Calculated properties

Q: What does optB88-vdW give for KInClBr (Amm2)?
A: The hole conductivity effective mass (directional harmonic mean) is 0.404 m_0.

Task: estimate the SevenNet-0 (machine-learned potential) result for PbTi2SnO6 (Fm-3m).
Answer: arithmetic mean of the Voigt and Reuss shear moduli 82.49 GPa, VRH-averaged elastic modulus E 213.2 GPa, C11 282.9 GPa, C12 115.6 GPa and C44 81.73 GPa

Task: estimate the LDA result for LaYSc2O6 (P-3m1) (remark: doubtful: it includes the strain energy of another functional's geometry).
Answer: formation energy per atom -3.79 eV per atom

Q: What does PET-OMAD-S (machine-learned potential) give for SnPbSeTe (P4/mmm) (+3% uniaxial strain along [001], other dimensions held)?
A: The energy relative to the unstrained structure is 8.951 meV atom⁻¹ and the uniaxial tensile stress (negative in compression) is 3.013 GPa.

Task: estimate the PET-OMat-S (machine-learned potential) result for Ba2TiNbO6 (P4/mmm).
Answer: frequency of the lowest Γ-point optical mode (negative values denote imaginary frequencies) 80.11 1/cm

Task: estimate the LDA result for ordered SnSe0.5Te1.5 (P3m1).
Answer: formation energy per atom -0.10 eV per atom

Task: estimate the PBE result for Co5Ni2Cu (P3m1).
Answer: electronic density of states near the Fermi level (within about 0.2 eV) 0.952 states/eV per atom, spin polarization around the Fermi energy -66.83 % and maximum local spin moment 1.698 Bohr magnetons

Q: What does PBEsol give for RuCuAl (Fmmm)?
A: The d_max from Ru to its first coordination shell is 2.947 Å.

Q: What does PBE give for GeSi2C2Sn (Cm) (+0.75% biaxial strain in the (100) plane)?
A: The d_max from Si to its first coordination shell is 2.041 Å and the strain perpendicular to the (100) plane is -0.310 %.

Task: estimate the HSE06@PBE result for ordered Cd0.25Mg0.5Zn0.25Te (P-42m) (-1% uniaxial strain along [100]).
Answer: calculated E_gap 2.36 eV

Q: What does PBEsol give for ordered In0.4Ga0.2Al0.4P (R3m)?
A: The formation energy per atom is -0.37 eV per atom.

Task: estimate the r2SCAN result for NaFeSnO4 (Pmc21).
Answer: calculated band gap on the k-point mesh, which may exceed the true gap (0 if below 0.1 eV) 1.09 eV

In experiments on RuO4 (orthorhombic), the density is 3.29 g/cm³ (294 K).
Task: estimate the r2SCAN+D3(BJ) result for RuO4 (P-43n).
Answer: a-axis lattice constant 8.344 Å, mass per unit volume 3.774 g/cm^3, nearest-neighbor distance averaged over all atoms 1.688 Å, minimum distance from O to its nearest neighbors 1.688 Å and d_max from O to its first coordination shell 1.689 Å

Q: What does PET-OMAD-S (machine-learned potential) give for SeSnO4 (Cmmm)?
A: The bulk modulus K is 173 GPa.

Q: What does PBE give for Li5SbO5 (C2/m) (+3% uniaxial strain along [001], other dimensions held)?
A: The CBM effective mass is 0.51 m_0.

Task: estimate the rVV10 result for MnFe2Ga (I4/mmm) (remark: doubtful: it includes the strain energy of another functional's geometry).
Answer: formation energy per atom -0.07 eV per atom